Calculated properties

Compound  Space group  System  Functional  Remark  Result
K2MgGeS4  C2  (100) surface, 10.6 Å film  hybrid DFT (HSE06)  -  ionization potential (IP) 6.3 eV
In₃Ga₅TeSe₇  P3m1, no. 156  neutral vacant indium site (site 2 of 3), 48-atom cell, chemical potentials of the pure elements  r2SCAN+D3(BJ)  -  E_form 2.4 eV
Cs₂NaLi₃As₂  Pm, no. 6  substitutional potassium on the sodium site, 1 of 4 replaced  r2SCAN+D3(BJ)  -  calculated largest energy gap near the Fermi level 0.945 eV; calculated ε(lowest unoccupied) − ε(highest occupied) 0.945 eV
Hf₁₀MoWCu₄  Cmmm, no. 65  -  BEEF-vdW  doubtful: it includes the strain energy of another functional's geometry  heat of formation 0.0 eV/atom